An O atom (bonded to 1 In and 2 Ga; 3.40 Å from the defect) at an O vacancy holding two H (charge 0; as two H on metals; the missing O was bonded to 2 In and 1 Ga; nearest metals Ga at 1.9 Å, In at 2.1 Å, In at 2.2 Å, Ga at 3.6 Å and In at 3.7 Å) in amorphous indium gallium oxide with an atomic In:Ga ratio of 1:1 was studied in LAK on r²SCAN geometries (remark: such values missed their lab check; a learned potential made the glass), where its nuclear quadrupole coupling constant C_Q of ¹⁷O equals 5.03 MHz. An O atom (bonded to 2 Ga and 1 Zn; 3.10 Å from the defect) at interstitial H (charge -1; as H on metal; nearest metals In at 1.7 Å, Zn at 3.0 Å, Ga at 3.2 Å, Zn at 3.4 Å and Zn at 3.5 Å) in amorphous InGaZnO$_4$ quenched at 270 K/ps was studied in LAK on r²SCAN geometries (remark: such values missed their lab check; a learned potential made the glass; usually not the lowest form at this charge), where its nuclear quadrupole coupling constant C_Q of ¹⁷O equals 5.03 MHz. Within HSE06 on r²SCAN geometries, an O atom (bonded to 3 In and 1 Zn; 2.88 Å from the defect) at an O vacancy holding one H (charge +1; as H on metal; the missing O was bonded to 3 In; nearest metals In at 2.0 Å, In at 2.1 Å, In at 2.8 Å, In at 3.3 Å and In at 3.7 Å) in amorphous indium zinc oxide with an atomic In:Zn ratio of 2:1 (remark: such values missed their lab check; a learned potential made the glass) is found to have a nuclear quadrupole coupling constant C_Q of ¹⁷O of -2.02 MHz. Within HSE06 on r²SCAN geometries, an O atom (bonded to 4 In at 2.06 to 2.40 Å) in amorphous In2O3 (defect-free, quenched sample 2) (remark: such values missed their lab check; a learned potential made the glass) is found to have a nuclear quadrupole coupling constant C_Q of ¹⁷O of -2.41 MHz.